With PBEsol on r2SCAN+rVV10 geometries, we obtain for a capacitor at V = 0 (film: wurtzite AlN (0001), both electrodes: TiN (111) with Ti termination) (8 cation planes thick, rock-salt TiN strained to fit the film, abrupt single-domain model, with 1/3 N removed for each outermost cation at its top interface, polarized away from the top interface) (remark: the same calculation in HSE06 missed its lab check) an electron barrier (interface that the polarization points away from) of 0.87 eV, an electron barrier (interface that the polarization points toward) of 2.08 eV, a hole barrier (interface that the polarization points away from) of 3.39 eV and a hole barrier (interface that the polarization points toward) of 2.18 eV.